HISS predicts that V$_8$Pd (space group I4/mmm) (at 4.5 GPa) has a density of states within about 0.2 eV of the Fermi level of 0.676 states/eV per atom.
DFT-LDA predicts that Cu$_2$Si (space group P-62m) has a density of states within about 0.2 eV of the Fermi level of 0.233 states/eV per atom.
r2SCAN+SOC gives Mg$_2$TiAl (space group P4/mmm) (at the lattice parameters of Mg$_2$TiSn) a density of states within about 0.2 eV of the Fermi level of 0.579 states/eV per atom.
r2SCAN meta-GGA gives FeRh$_2$In (space group P4/mmm) (at 3 GPa) a density of states within about 0.2 eV of the Fermi level of 0.569 states/eV per atom, a mean Fermi velocity of 3.405 10⁵ m/s, a spin polarisation near the Fermi level of -43.61 % and a largest spin moment on one atom of 3.466 μB.
r2SCAN meta-GGA gives Cd4SnTe5 (space group R-3m) (on the lattice of Pb4SnTe5) a density of states within about 0.2 eV of the Fermi level of 0.201 states/eV per atom.
HSE06 hybrid DFT gives CsCl-type ruthenium monosilicide (under +3.38% shear between [110] and [001]) a density of states within about 0.2 eV of the Fermi level of 0.128 states/eV per atom, an energy relative to the unstrained cell of 3.855 meV/atom and a shear stress of 3.045 GPa.
BLYP gives Sr$_2$CoO$_2$Cl$_2$ (space group I4/mmm) a density of states within about 0.2 eV of the Fermi level of 0.468 states/eV per atom, a spin polarisation near the Fermi level of -82.69 % and a largest spin moment on one atom of 2.157 μB.
HSE06 hybrid DFT predicts that Sc$_3$VP$_4$ (space group P3m1) has a density of states within about 0.2 eV of the Fermi level of 0.070 states/eV per atom, a shear modulus (Hill average) of 79.93 GPa, a Young's modulus (Hill average) of 194.9 GPa, an elastic constant C11 of 197.6 GPa, an elastic constant C12 of 60.42 GPa and an elastic constant C13 of 74.54 GPa.
r2SCAN+SOC predicts that PtPd$_2$ (space group Cmcm) has a density of states within about 0.2 eV of the Fermi level of 1.690 states/eV per atom.
DFT (PBEsol) predicts that BaPd$_2$Sn$_2$ (space group C2/m) (uniaxial [100] strain of +2.4%, laterally clamped) has a density of states within about 0.2 eV of the Fermi level of 0.549 states/eV per atom, an energy relative to the unstrained cell of 3.362 meV/atom and a uniaxial stress, positive in tension of 1.831 GPa.
optB88-vdW predicts that HfMoN2 (space group Pnnm) has a density of states within about 0.2 eV of the Fermi level of 0.420 states/eV per atom.
N12 gives LaPtSn$_3$ (space group I4mm) a density of states within about 0.2 eV of the Fermi level of 0.344 states/eV per atom.